Simulation summary

## α-cristobalite SiO₂(101) with a single-silanol density of 4.9 nm⁻², gain peak (mostly the rock of CH3 bonded to N) in the infrared difference spectrum (after less before, reacting groups only, field normal to the surface, 20 cm-1 line width) of the step Al-O-H* + Hf(NMe2)4 → Al-O-Hf(NMe2)3* + HNMe2 (earlier: AlMe3 monomer binds at O-H and loses Me as CH4, then H2O replaces the grafted group's Me with OH, releasing CH4 (twice)), 1.6 nm² supercell
r2SCAN+rVV10 results
remark: not checked against measurements; the product may have lower forms
infrared intensity gained (per cell, as that of one line of the same height): 35 km/mol

## β-Si₃N₄(0001) (OH: 6.0 nm⁻², NH: 6.0 nm⁻²), gain peak (mostly the antisymmetric deformation of CH3 bonded to N; the highest in wavenumber of 3 such) in the infrared difference spectrum (after less before, reacting groups only, field normal to the surface, 20 cm-1 line width) of the step O-H* + Hf(NMe2)4 → O-Hf(NMe2)3* + HNMe2, 1.5 nm² supercell
r2SCAN+rVV10 results
remark: not checked against measurements; the product may have lower forms
infrared intensity gained (per cell, as that of one line of the same height): 8.8 km/mol